Calculated properties

r²SCAN predicts that Ti<sub>3</sub>NiPt<sub>3</sub>Bi<sub>4</sub> (No. 8) has an effective mass of electrons of 0.44 m0.
SOGGA predicts that Pd<sub>2</sub>NiTe<sub>6</sub> (No. 162) (remark: doubtful) has a mean density of states in a window of roughly ±0.2 eV centred on E<sub>F</sub> of 0.427 states/eV per atom.
GGA-PBEsol gives Na2LiPSe4 (I-4) a direction-averaged hole mass m<sub>h</sub> (harmonic mean) of 0.872 m0.
r2SCAN+SOC gives the (001) surface plane of HfIn<sub>2</sub> (No. 141) (thickness t = 20.1 Å) a calculated band gap E<sub>g</sub> of 0.00 eV.
GGA-PBEsol gives a neutral Se-site vacancy (next to 6 Sn) in SrSn<sub>2</sub>Se<sub>3</sub> (No. 164) (supercell size: 24 atoms, reference: pure elements) an E<sub>form</sub> of 2.32 eV.
HSE gives a (110) thin film of Sc<sub>2</sub>Au<sub>3</sub>Ag (~12 Å thick, outermost Ag replaced by Li) a mean density of states in a window of roughly ±0.2 eV centred on E<sub>F</sub> of 0.452 states/eV per atom.
HSE gives a (010) thin film of MoRuNi (thickness ≈ 8 Å, indices referred to the ordered cell, Co substituted for the outermost Ni) a calculated band gap E<sub>g</sub> of 0.00 eV.
HISS+SOC gives the (001) surface of Li9BiSb2 (Immm) (6.9 Å film) a calculated lowest direct band-gap energy E<sub>dir</sub> of 0.839 eV.